Q: What does DFT-r2SCAN give for Al3CuPt4 (P2/m)?
A: The mean distance from the Pt site to its 12 nearest neighbours is 2.730 Å.

Q: What does DFT-PBEsol give for Fe3CoPt4 (C2/m)?
A: The mean distance from the Pt site to its 12 nearest neighbours is 2.660 Å.

Task: estimate the DFT-r2SCAN result for Pt6PdTi (C2/m).
Answer: mean distance from the Pt site to its 12 nearest neighbours 2.780 Å

Q: What does DFT-PBEsol give for Pt2Co5 (C2/m)?
A: The mean distance from the Pt site to its 12 nearest neighbours is 2.575 Å.

Task: estimate the DFT-PBEsol result for CoPtMo (P21/m).
Answer: mean distance from the Pt site to its 12 nearest neighbours 2.675 Å

Task: estimate the DFT-PBEsol result for Pt3Fe5Mn2 (P2/m) (remark: doubtful).
Answer: mean distance from the Pt site to its 12 nearest neighbours 2.627 Å

Task: estimate the DFT-PBEsol result for Cu2AgPt (P2/m).
Answer: mean distance from the Pt site to its 12 nearest neighbours 2.694 Å

Task: estimate the DFT-PBEsol result for Au3Pt5Co2Fe2 (Cm).
Answer: mean distance from the Pt site to its 12 nearest neighbours 2.732 Å

Task: estimate the DFT-r2SCAN result for Ni4Pt3 (C2/m).
Answer: mean distance from the Pt site to its 12 nearest neighbours 2.634 Å

Q: What does DFT-r2SCAN give for PdNi2Pt4Fe (Pm)?
A: The mean distance from the Pt site to its 12 nearest neighbours is 2.714 Å.

Q: What does DFT-r2SCAN give for CuPtRh6 (C2/m)?
A: The mean distance from the Pt site to its 12 nearest neighbours is 2.701 Å.